Formula  System  Functional  Remark  Initial-state contribution to the Ga 1s binding energy shift from the average over Ga atoms in the defect-free film [eV]  Initial-state ΔBE(Ga 1s) vs. the same atom without the defect [eV]
amorphous Ga-Zn-O with Ga:Zn = 5:1  Ga atom (bonded to 5 O; 3.08 Å from the defect) at an O vacancy holding one H (charge +1; as H on metal; the missing O was bonded to 3 Ga; nearest metals Ga at 1.7 Å, Ga at 2.7 Å, Ga at 2.8 Å, Ga at 3.1 Å and Ga at 3.4 Å)  DFT (r2SCAN)  not checked against measurements; a learned potential made the glass; without the cell's charged background, about 0.2 eV higher per unit of positive charge; with the core hole its sign may differ  0.02  -0.20